Computed values

## orthorhombic CsBa20O20 (Cmmm)
r2SCAN+rVV10 results
atomic volume: 23 Å^3/atom

## cubic TaO (Pm-3m)
GGA-PBEsol results
calculated band-gap energy: 0.0 eV

## orthorhombic Cd2SiS4 (Fddd)
r²SCAN results
magnetic moment per atom: 0.0 μB per atom

## orthorhombic BaMg2N2 (Pnma)
r²SCAN results
mass per unit volume: 4.72 g/cm³
energy relative to competing phases: 90 meV per atom
energy of cohesion: 3.75 eV atom⁻¹

## half-Heusler LiZnAs (F-43m)
HSE results
calculated smallest valence-to-conduction band separation at the same k-point: 1.59 eV
calculated band gap including spin-orbit coupling: 1.49 eV
experimental value: band gap 1.51 eV

## CuCrO4 (P-1), (1-11) surface
r2SCAN+U+rVV10 results
surface formation energy: 0.4 J/m2

## orthorhombic AgInGeS4 (Pna21)
r²SCAN results
K0: 30 GPa

## rhombohedral HfO2 (R-3), He_i defect
SCAN results
change in total cell magnetisation on addition of one helium atom: 0.00 μB

## tetragonal TaNiPd (P4/nmm)
r²SCAN results
mass per unit volume: 13.31 g/cm³
energy relative to competing phases: 22 meV per atom
energy of cohesion: 5.94 eV atom⁻¹
DOS at EF: 0.39 per eV per atom

## triclinic (H3O)2(N2O4)(NO3)2 (P-1)
r2SCAN+rVV10 results
mass per unit volume: 1.87 g/cm³
energy relative to competing phases: 12 meV per atom
energy of cohesion: 3.65 eV atom⁻¹

## monoclinic La4Si2PO8Cl (P21/m)
r2SCAN+rVV10 results
atomic volume: 16 Å^3/atom

## hexagonal CsTh6Zn2Al7Si7As2 (P-6m2), nonmagnetic calculation
r²SCAN results
enthalpy of formation: -0.5 eV atom⁻¹

## Ti4PbC3 (R-3m), (0001) surface
r²SCAN results
work function Φ: 4.7 eV

## tetragonal Sn2Ta2O7 (P41212)
r²SCAN results
mass per unit volume: 7.73 g/cm³
energy of cohesion: 6.23 eV atom⁻¹
experimental value: Sn2Ta2O7 (sukulaite, Fd-3m): density 8.33 g/cm³ (synthetic)

## hexagonal ZrNiGe(11-20) surface (P-62m), nonmagnetic calculation
r2SCAN+rVV10 results
surface formation energy: 2.3 J/m2

## RuW5N6 (I4/mmm), (110) surface
PET-MAD, on structures that it relaxed and DFT didn't results
remark: on the RuW3N2 side of (110), next to Ru
MLIP activation barrier Ea for CH4 dissociation from the gas phase at MLIP-optimized geometries: 0.16 eV
ΔE‡(CH4* dissociation, MLIP//MLIP): 0.48 eV
MLIP transition-state energy for CH4 dissociation on MLIP-relaxed structures: 0.16 eV

## trigonal ScHf2S6 (P-3m1)
r2SCAN+rVV10 results
magnetic moment per atom: 0.0 μB per atom

## monoclinic LaYZr2S6 (P21/m)
r²SCAN results
mass per unit volume: 4.57 g/cm³
energy relative to competing phases: 56 meV per atom
energy of cohesion: 5.84 eV atom⁻¹
DOS at EF: 0.34 per eV per atom

## orthorhombic W3B (Cmcm)
r²SCAN results
mass per unit volume: 17.62 g/cm³
energy relative to competing phases: 77 meV per atom
energy of cohesion: 7.65 eV atom⁻¹
DOS at EF: 0.49 per eV per atom

## monoclinic Si3AsP2 (C2/m)
HSE results
enthalpy of formation: -0.2 eV atom⁻¹

## orthorhombic CsPr2Te2I3 (Cmcm)
r²SCAN results
remark: 4f moments left out
magnetic moment per atom: 0.0 μB per atom

## hexagonal Y2ZrN3 (P63/mmc)
r²SCAN results
G-modulus: 129 GPa
Young's modulus E: 317 GPa

## Sc3Mn18Sn19 (Cm), (001) surface
RPBE results
RPBE adsorption energy of H: 0.54 eV
RPBE adsorption energy of Cl: -0.17 eV
RPBE adsorption energy of H relative to that of Cl: 0.72 eV

## orthorhombic CsSi13P3 (Pmmn)
r2SCAN+rVV10 results
enthalpy of formation: -0.1 eV atom⁻¹